r²SCAN gives Ca2PtGa3 (space group P63/mmc) a mean atoms-in-molecules (AIM) charge on Ca of 1.33 e, a mean atoms-in-molecules (AIM) charge on Pt of -1.61 e and a mean atoms-in-molecules (AIM) charge on Ga of -0.35 e.